Simulation summary

We ran rev-vdW-DF2 on the band of the N-C stretch of CH3 bonded to N (mixed with the N-C stretch of CH2 bonded to C and N; the highest in wavenumber of 3 such; one mode per cell) at the reacting site after the step O-H* + Hf(NEtMe)4 → O-Hf(NEtMe)3* + HNEtMe on amorphous SiO2 with 4.1 OH per nm² (1.5 nm² cell) (remark: such values missed their lab check in r2SCAN+rVV10; one small patch, and a learned potential made the glass; the product may have lower forms) and found that its ω_harm is 1150 cm⁻¹. When a hydroxyl's O at interstitial H (charge -1; with two electrons trapped on metals) in amorphous In-Ga-O with In:Ga = 2:1 is calculated with DFT-r2SCAN (remark: such values missed their lab check; a learned potential made the glass; most sites may ionize in a larger cell; some sites aren't minima in HSE06; some sites include a lasting rearrangement of the glass; most sites are probably less stable than at charge +1), the size of the quadrupole coupling C_Q of ¹⁷O, mean over the 14 sites where it's bonded to 3 In is 4.89 MHz and the average magnitude of C_Q = e²qQ/h for ¹⁷O over the 4 sites with a bonding environment of 1 In and 1 Ga is 5.80 MHz. We ran DFT-r2SCAN on VAl3 (space group I4/mmm, #139) (D0₂₂, (001)[110] shear, other stress components relaxed) (remark: run without spin, though a magnetic state lies lower at the highest stress) and found that its strain normal to the shear plane at 1.4% shear strain is 0.0 %, its strain normal to the shear plane at 3.5% shear strain is 0.1 %, its strain normal to the shear plane at 7% shear strain is 0.4 %, its strain normal to the shear plane at 10.5% shear strain is 1.0 %, its strain normal to the shear plane at 14% shear strain is 1.7 % and its strain normal to the shear plane at 17.5% shear strain is 2.5 %. We ran collision-limit rate theory on PW6B95-D3(BJ)//ωB97X-D3(BJ) on the gas-phase protolysis Ni(acac)2 + CH3CH(CH3)OH → Ni(CH3CH(CH3)O)(acac) + Hacac (Hacac: acetylacetone (enol), acac: acetylacetonate) (remark: the same calculation in ωB97M-V missed its lab check on rates; no saddle was found, and the real rate may be far lower; a ground state's spin is unsure) and found that its upper bound on log10(k∞/cm³ molecule⁻¹ s⁻¹) at 100 °C is -22.9, its upper bound on log10(k∞/cm³ molecule⁻¹ s⁻¹) at 200 °C is -19.9, its upper bound on log10(k∞/cm³ molecule⁻¹ s⁻¹) at 300 °C is -18.0 and its upper bound on log10(k∞/cm³ molecule⁻¹ s⁻¹) at 400 °C is -16.7. We ran harmonic transition-state theory on optB88-vdW//rev-vdW-DF2 on the reaction Cu(iPr-amd)* → Cu(CH3CH(CH2)NC(CH3)NCH(CH3)CH3)* + H* on Al-terminated θ-CuAl2(001) precovered with 0.5 iPr-amd per nm² (1.83 nm² cell, iPr-amd: N,N'-diisopropylacetamidinate) (remark: the same calculation in rev-vdW-DF2 missed its lab check on clean surfaces' barriers; the surface itself rearranges; may be too fast, as any rise to the separated fragments isn't counted) and found that its log10 kf(200 °C) in s⁻¹ is -2.1, its log10 kf(300 °C) in s⁻¹ is 0.3, its log10 kf(400 °C) in s⁻¹ is 2.1 and its log10(sr) at 300 °C, with sr the reactive sticking coefficient without blocking by the layer is 0.0. When dissociation of adsorbed C2H6 into C2H5* and H* on Si-terminated Mo5Si3(110) is calculated with harmonic transition-state theory on RPBE//rev-vdW-DF2 (remark: the barrier may be too low, as DFT didn't follow the whole path), the log10 kb (s⁻¹ per site, unit coverages) at 300 °C is 0.8 and the log10 of the reactive uptake coefficient per gas-surface collision at T = 300 °C is -15.3. We ran RPBE at r2SCAN's lattice on Si on C's site next to Ti on Si's site in 4H-SiC (space group P63mc) (4H polytype, charge 0, C3v symmetry, atom: the defect's Si, with 3 Si and 1 Ti as neighbours) and found that its largest wavenumber from the one-atom partial Hessian (rest of the lattice frozen) is 466 cm⁻¹. We ran RPBE-D3(0) on r2SCAN+rVV10 geometries on one NO molecule on free-standing graphene with a six-atom hole (one ring) whose 6 rim atoms each carry one H (remark: r2SCAN+rVV10 missed its lab check on the few such cases measured; partly strain, at r2SCAN+rVV10's lattice constant) and found that its energy at the top of the permeation barrier, measured from the gas-phase level is 1.19 eV. We ran DD-r2SCAN on the Te–S complex (Te_Si–S_Si) in diamond cubic Si (lowest formation energy configuration for each q) and found that its minimum eigenvalue of the elastic dipole tensor P(q = +1), electron chemical potential at the VBM (positive for a defect that expands the host) is 4.4 eV, its middle eigenvalue of the elastic dipole tensor, charge state +1, EF at the valence band maximum (positive for lattice expansion) is 4.4 eV and its largest eigenvalue of the defect force-dipole tensor at charge +1, with the Fermi level at the valence band edge (positive when the defect expands the lattice) is 14.0 eV. When Ru on Al sites at the coincidence-matched interface of N-terminated wurtzite AlN(000-1) with Al3Sc(111) (1 solute per 1.16 nm², 4:13 surface unit cell match, twist angle 13.9°, AlN strain 3.2% and 3.2%) is calculated with RPBE (remark: not checked against measurements; an idealized interface, with no sites tried inside the AlN; the solute relaxes over 1 Å off that site), the min E_seg vs. substitutional solute in bulk Al3Sc (E_seg < 0: segregation favored) is -0.58 eV. We ran rev-vdW-DF2//r2SCAN+rVV10 on the etch step (*Si)Ge(OH)3 + H2O(g) → *SiH + Ge(OH)4(g) (H2O breaking the last Ge-Si back bond; once the site has reacted with 2 H2O) on hydrogen-passivated Si0.5Ge0.5(100)-2×1 surface with a single H bonded to every dimer atom (at the Ge atom initially coordinated to three O at 1.78, 1.79 and 1.80 Å and one Si at 2.39 Å, breaking the 2.39 Å bond, 1.22 nm² supercell) (remark: not checked against measurements; may include the relief of strain in an etched pit; one random arrangement of the alloy) and found that its ΔE (separated reactants → separated products) is 0.12 eV, its reaction energy from separated reactants to adsorbed products is -0.35 eV and its desorption energy of the gas-phase product is 0.46 eV. We ran DFT-r2SCAN on CuZn (space group Pm-3m) (in tension along [111], other stresses relaxed) and found that its strain perpendicular to both the pulling direction and [1-10] at 1% axial extension is -0.2 % and its strain perpendicular to both the pulling direction and [1-10] at 2.5% axial extension is -0.5 %.